| Formula | Symmetry | Case | Theory | Remark | Result | experiment |
|---|---|---|---|---|---|---|
| Ru3CoAgAl5 | Cm | Ir substituting for Ru (next to 1 Ag, 7 Al, 2 Co and 4 Ru), 1 in 9 | DFT-HSE06 | doubtful: it includes the strain energy of another functional's geometry | ΔE_sub -0.28 eV | - |
| Ba2CuBiO6 | I4/mmm | - | HSE12s | - | computed maximum gap around the Fermi energy 1.167 eV; computed HOMO-LUMO gap 1.167 eV | - |
| divanadium pentoxide (V2O5) | Cc | neutral O monovacancy (site 3 of 5), 28-atom cell | DFT-HSE06 | doubtful | computed maximum gap around the Fermi energy 1.760 eV | undoped V2O5 (Pmmn): band gap 2.2 eV |
| Sc2IrPt (110) | P4/mmm | 4.5 Å film | DFT (LDA) | doubtful | N(E) within ~0.2 eV of EF 0.623 states/eV per atom | - |